DFT results

HfTi3Si8 in C222, No. 21 by PBEsol -> longest distance from Hf to its first shell of neighbours 2.835 Å
AlInC3N6 in R3c, No. 161, fixed InGaC3N6 cell by r2SCAN -> hole mass (harmonic mean over directions) 1.579 m_e
yttrium orthoniobate (YNbO4) in Cmmm, No. 65 by SevenNet-l3i5 (machine-learned potential) -> bulk modulus 165 GPa
TlCu3HfSe4 in P-43m by MACE-MPA-0 (machine-learned potential) -> elastic constant C11 58.47 GPa, elastic constant C12 31.73 GPa, elastic constant C44 -32.96 GPa
L12 Pt3Mn in Pm-3m, No. 221, ferromagnetic (111) planes stacked antiferromagnetically by PBE -> density of states within about 0.4 eV of the Fermi level 1.015 states/eV per atom, largest spin moment on one atom 3.652 μB, energy relative to the ferromagnetic start 189.0 meV per Mn atom; vs observed: Pt3Mn (Pm-3m): ordered moment = 3.6 μB (for Mn)
MgHgTe2 in P4/mmm, No. 123 by MACE-MPA-0 (machine-learned potential) -> shear modulus (Hill average) 16.87 GPa, Young's modulus (Hill average) 44.48 GPa, elastic constant C11 64.68 GPa, elastic constant C12 32.98 GPa, elastic constant C13 27.09 GPa, elastic constant C33 63.56 GPa
HfZr4O10 in R-3m, No. 166, under 15 GPa pressure by r2SCAN -> change in volume -5.053 %
W2S3Se, isolated sheet, uniaxial Δa/a0 = +4%, with a the shortest lattice vector by r2SCAN (remark: doubtful) -> ionization energy 5.5 eV